Computed values

Calculations on HfMnZn₂ (#225) with r2SCAN meta-GGA yield a total magnetic moment per atom of 0.82 μB per atom.

With r2SCAN meta-GGA, we obtain for Li₅N (#47) a total magnetic moment per atom of 0.00 μB per atom.

With r²SCAN+rVV10, we obtain for NiGaTe₂ (#12) a total magnetic moment per atom of 0.00 μB per atom.

When CoCr2O4 (Fd-3m) is measured, the saturation moment per atom is 0.0257 μB (spinel, 0 K). With r²SCAN+U, we obtain for spinel cobalt chromite a total magnetic moment per atom of 0.43 μB per atom.

With r2SCAN meta-GGA, we obtain for YMn₂Si₂ (#139) a total magnetic moment per atom of 0.00 μB per atom.

With r2SCAN meta-GGA, we obtain for HfTi2O6 (R-3m) a total magnetic moment per atom of 0.00 μB per atom.

Calculations on Mn3Ag (Cmcm) with r2SCAN meta-GGA yield a total magnetic moment per atom of 0.96 μB per atom.

Calculations on VTeF (R-3m) with r²SCAN+rVV10 yield a total magnetic moment per atom of 0.00 μB per atom.

With r²SCAN+rVV10, we obtain for Ti₃CTe (#74) a total magnetic moment per atom of 0.00 μB per atom.

With DFT (PBEsol), we obtain for MnIrGa₂ (#139) a total magnetic moment per atom of 0.00 μB per atom.

With r²SCAN+U+rVV10, we obtain for Bi₂VO₄ (#10) a total magnetic moment per atom of 0.00 μB per atom.

With r2SCAN meta-GGA, we obtain for Ti₁₀Mn₇C₂ (#139) (remark: the magnetic order is undecided) a total magnetic moment per atom of 0.00 μB per atom.

Calculations on LuMn₄Si₂ (#136) with r2SCAN meta-GGA yield a total magnetic moment per atom of 0.00 μB per atom.

With r2SCAN meta-GGA, we obtain for NbMoO₂ (#166) a total magnetic moment per atom of 0.00 μB per atom.

Calculations on LaCuSiTe₄ (#23) with r²SCAN+rVV10 yield a total magnetic moment per atom of 0.00 μB per atom.

With r²SCAN+rVV10, we obtain for AgBiRuO4 (P21) a total magnetic moment per atom of 0.02 μB per atom.

With r²SCAN+rVV10, we obtain for CsScGeI₆ (#216) a total magnetic moment per atom of 0.00 μB per atom.

With r²SCAN+rVV10, we obtain for VOSe (#12) (remark: the magnetic order is undecided) a total magnetic moment per atom of 0.35 μB per atom.

With r²SCAN+rVV10, we obtain for Te₂Se₂O₃ (#5) a total magnetic moment per atom of 0.00 μB per atom.

With r2SCAN meta-GGA, we obtain for Sr3MgGeP4 (Pnna) a total magnetic moment per atom of 0.00 μB per atom.

With r²SCAN+rVV10, we obtain for Cu6InP3 (Pmm2) a total magnetic moment per atom of 0.00 μB per atom.

Calculations on BaMgS2 (Pnma) with r2SCAN meta-GGA yield a total magnetic moment per atom of 0.00 μB per atom.

Calculations on Ti2AsF (P4bm) with r²SCAN+rVV10 (remark: the magnetic order is undecided) yield a total magnetic moment per atom of 0.12 μB per atom.

Calculations on BaAu₃GaS₄ (#19) with r2SCAN meta-GGA yield a total magnetic moment per atom of 0.00 μB per atom.